Computed values

Task: estimate the BEEF-vdW result for a (110)-oriented surface of tetragonal Ru2Ni2Cu [I4/mmm, no. 139] (7.4 Å film).
Answer: E_vac − EF 5.03 eV

Task: estimate the HSE result for a (110)-oriented surface of tetragonal ordered Hf0.5Zr1.5Au [P4mm, no. 99] (9.2 Å film).
Answer: E_vac − EF 3.85 eV

Q: What does HSE give for a (11-20)-oriented surface of trigonal Fe2Co3Pd3 [P3m1, no. 156] (5.3 Å film)?
A: The E_vac − EF is 4.51 eV.

Q: What does HSE give for a (010)-oriented surface of monoclinic La2Mn2CGe2 [C2/m, no. 12] (8.2 Å film) (remark: doubtful)?
A: The E_vac − EF is 3.58 eV.

Task: estimate the r²SCAN result for a (110)-oriented surface of tetragonal TiHfNbC3 [I4mm, no. 107] (4.5 Å film) (remark: doubtful).
Answer: E_vac − EF 3.29 eV

Q: What does GGA-PBEsol give for a (010)-oriented surface of orthorhombic LiTaO3 [Cmcm, no. 63] (11.3 Å film)?
A: The E_vac − EF is 5.38 eV.

Q: What does HSE give for a (110)-oriented surface of tetragonal CoPt [P4/nmm, no. 129] (7.6 Å film)?
A: The E_vac − EF is 4.78 eV.

Task: estimate the r²SCAN result for a (110)-oriented surface of tetragonal MgTiAu4 [P4/mmm, no. 123] (7.2 Å film).
Answer: E_vac − EF 4.44 eV

Q: What does HSE give for a (110)-oriented surface of tetragonal Y2PtAl [P4/mmm, no. 123] (10.0 Å film)?
A: The E_vac − EF is 3.53 eV.

Q: What does HISS give for a (0001) thin film of Cr2Mn (about 12 Å thick ({111} on the underlying cubic axes))?
A: The E_vac − EF is 4.24 eV.

Task: estimate the vdW-DF3-opt1 result for a (100)-oriented surface of monoclinic TiTa2W8 [C2/m, no. 12] (15.6 Å film).
Answer: E_vac − EF 4.24 eV

Task: estimate the GGA-PBEsol result for a Cr-for-Fe substitution (CrFe) in a sheet of Fe2Ga2S5 (1 in 8) (remark: not the ground state).
Answer: E_vac − EF 3.83 eV

Q: What does GGA-PBEsol give for an As-for-S substitution (AsS) (site 6 of 7) in a sheet of ordered HfS1.4Se0.6 (1 in 14) (remark: doubtful)?
A: The E_vac − EF is 5.81 eV.

Q: What does vdW-DF-cx give for the (110) surface of Ag5Al4 [I4/mmm] (12.3 Å film)?
A: The E_vac − EF is 4.29 eV.

Q: What does GGA-PBEsol give for a (10-10)-oriented surface of hexagonal GdAgSi [P-62m, no. 189] (12.1 Å film)?
A: The E_vac − EF is 2.89 eV.

Task: estimate the mBEEF result for a (11-20)-oriented surface of trigonal BaPdSbO6 [P312, no. 149] (5.3 Å film).
Answer: E_vac − EF 7.14 eV

Q: What does GGA-PBEsol give for the (010) surface of RuPtO4 [P21/c] (4.5 Å film)?
A: The E_vac − EF is 6.20 eV.

Q: What does LDA give for the (110) surface of ZrNb4Mn5 [P4/mmm] (8.6 Å film)?
A: The E_vac − EF is 4.21 eV.

Task: estimate the HSE result for a (100)-oriented surface of orthorhombic HfIrGe [Pnma, no. 62] (12.9 Å film).
Answer: E_vac − EF 3.17 eV

Task: estimate the HSE result for the (10-10) surface of Fe7Co2 [P-3m1] (6.9 Å film) (remark: doubtful).
Answer: E_vac − EF 4.17 eV

Q: What does rMS-RPBEl give for a (001)-oriented surface of orthorhombic TiV5W6 [Immm, no. 71] (19.5 Å film)?
A: The E_vac − EF is 4.76 eV.

Task: estimate the HISS result for the (110) surface of Co2Pt2Cu [Imm2] (8.5 Å film) (remark: doubtful: the run may have ended in a false, metastable or unconverged electronic or spin state).
Answer: E_vac − EF 4.93 eV

Q: What does HSE give for the (10-10) surface of CaY2Ag6 [P6/mmm] (21.0 Å film)?
A: The E_vac − EF is 3.67 eV.

Q: What does BEEF-vdW give for a (10-10)-oriented surface of trigonal Ti3Co2Cu [P-3m1, no. 164] (10.9 Å film) (remark: doubtful)?
A: The E_vac − EF is 3.99 eV.

Q: What does OFR2 give for a (110)-oriented surface of orthorhombic WAg [Cmme, no. 67] (10.3 Å film)?
A: The E_vac − EF is 4.33 eV.

Task: estimate the rVV10 result for an atomically thin sheet of trigonal SnSiTe3 [P-31m, no. 162] (2 layers).
Answer: E_vac − EF 5.03 eV

Task: estimate the GGA-PBEsol result for a (101) thin film of Fe4CoSi (about 11 Å thick (on the ordered crystal's own axes), with Os for the outermost Fe).
Answer: E_vac − EF 5.04 eV

Task: estimate the HSE result for the (11-20) surface of Nb2CSb [R-3m] (11.4 Å film).
Answer: E_vac − EF 4.01 eV

Q: What does GGA-PBEsol give for a (10-10) thin film of SrMgGa4 (about 12 Å thick (on the ordered crystal's own axes))?
A: The E_vac − EF is 4.16 eV.

Task: estimate the HSE result for a neutral Hf vacancy (10-fold site) in a sheet of Hf3Se2 (20-atom cell).
Answer: E_vac − EF 4.31 eV

Task: estimate the WC result for a (10-10)-oriented surface of hexagonal Y3Rh2PdIn3 [P-62m, no. 189] (19.4 Å film).
Answer: E_vac − EF 2.94 eV

Task: estimate the optPBE-vdW result for a (110)-oriented surface of cubic MnAu2Ga [Fm-3m, no. 225] (4.5 Å film).
Answer: E_vac − EF 4.76 eV